ZrB₂ [#191], Cᵢ migration, on the way C takes a site of B and pushes that atom out, at the highest saddle for diffusion within the (001) plane, C next to 2 B, host B displaced off the lattice sites by DFT (r2SCAN) -> lower local-mode energy ħω_⊥ of carbon transverse to the path (frozen host) 49 meV, vibrational quantum of C for the higher of two modes orthogonal to the reaction coordinate (rigid host) 139 meV
RuO₂ [#136], C bound to the Ru vacancy, C next to 3 O by DFT (r2SCAN) (remark: run without spin, though r2SCAN would give the crystal moments) -> C LVM energy (lowest of 3 modes, fixed host) 85 meV, intermediate ħω of the three localized C modes in a rigid host lattice 145 meV, highest vibrational mode energy ħω of C (host atoms fixed) 146 meV